With DFT-LDA, we obtain for CoCu<sub>3</sub>Al(110) (I4mm) (d<sub>slab</sub> = 7.5 Å) a magnetization M of 0.31 μ_B/atom.
Experimentally, undoped Cu2ZnSiTe4 (stannite, I-42m) has a band gap of 1.47 eV (300 K, direct). Calculations on a substitutional As impurity at the Si site (AsSi) in stannite Cu<sub>2</sub>ZnSiTe<sub>4</sub> (1 in every 4 substituted) with HSE yield a calculated widest gap in the density of states around E<sub>F</sub> of 0.244 eV and a calculated energy of the lowest unoccupied state relative to the highest occupied state of 0.000 eV.
With r²SCAN, we obtain for Sc<sub>3</sub>Se (I-4) a DOS within ~0.4 eV of E<sub>F</sub> of 1.092 states/eV per atom.
With PET-OMat-S (machine-learned potential), we obtain for YGaSe<sub>2</sub> (R-3m) an enthalpy of formation of -1.27 eV/atom.
Calculations on a neutral Cu vacancy in KCu2BiCl6 (P-1) (30-atom cell, from the pure elements) with r²SCAN yield a defect formation energy of 0.17 eV.
Calculations on a neutral Zn vacancy in CdZn3Sn2O8 (R-3m) (28-atom cell, from the pure elements) with GGA-PBEsol yield a defect formation energy of 5.72 eV.
With GGA-PBEsol, we obtain for the (0001) surface of Sr3MnN3 (P63/m) (7.8 Å film) (remark: doubtful) a magnetization M of 0.11 μ_B/atom.
Calculations on a neutral vacancy on the Se sublattice (VSe) (site 4 of 5) in ZrSn<sub>4</sub>Se<sub>10</sub> (P-3m1) (vs. pure elements, 45 atoms/cell) with DFT-LDA (remark: doubtful: it includes the strain energy of another functional's geometry) yield a defect formation energy of 1.17 eV.
With r²SCAN, we obtain for a neutral native C interstitial (C<sub>i</sub>) in Ti<sub>8</sub>GaC<sub>4</sub> (I4/m) (vs. pure elements, 26 atoms/cell) a defect formation energy of -0.57 eV.
Calculations on ScRhCoIn(110) (F-43m) (d<sub>slab</sub> = 4.4 Å) with PBEsol+DMFT yield a calculated band gap E<sub>g</sub> of 0.00 eV.
Calculations on Ta<sub>2</sub>Co<sub>3</sub>Sn(10-10) (P6<sub>3</sub>/mmc) (d<sub>slab</sub> = 8.6 Å) with GGA-PBEsol yield a work function φ of 4.53 eV.
Calculations on a substitutional Au impurity at the Ag site (AuAg) (site 4 of 7) in Pd<sub>3</sub>Ag<sub>13</sub> (Amm2) (1 in every 26 substituted) with SevenNet-0 (machine-learned potential) yield a substitution energy E<sub>sub</sub> of -0.17 eV.
Calculations on a neutral Cd vacancy in Mg2CdZnO4 (P4/mmm) (32-atom cell) with MGGAC (remark: doubtful: the moment doesn't fit the electron count, so bands are partly filled on this k-mesh) yield a total spin moment m<sub>s</sub> of the cell of 1.556 Bohr magnetons and a largest local spin magnetic moment μ<sub>spin</sub> of 0.268 Bohr magnetons.
With PET-OMAD-S (machine-learned potential), we obtain for In5CP3N (Cm) an enthalpy of formation of 0.41 eV/atom.
With GGA-PBEsol, we obtain for MgCdHg<sub>3</sub>S<sub>5</sub>(11-20) (R3m) (d<sub>slab</sub> = 6.2 Å) a γ<sub>surf</sub> of 0.38 J/m^2.
Calculations on a neutral W vacancy (site 1 of 3) in Ta2W3S9Se (R3m) (45-atom cell, from the pure elements) with PET-OMat-S (machine-learned potential) (remark: doubtful: it includes the strain energy of another functional's geometry) yield a defect formation energy of 4.77 eV.